DFT results

Ta_Hf in baddeleyite-type hafnia (charge 0, spin 1/2, about C1 symmetry, nucleus: O with 2 Hf at 2.04 to 2.14 Å and 1 Ta at 2.05 Å, 2.05 Å from the atom with the most spin) was studied in DD-PBE0 on HSE06 geometries, where its ¹⁷O A_iso equals 3.69 MHz, its anisotropic part b of the ¹⁷O hyperfine interaction (A∥ = a_iso + 2b) equals -3.28 MHz and its local spin population from Voronoi analysis equals 0.035 electrons.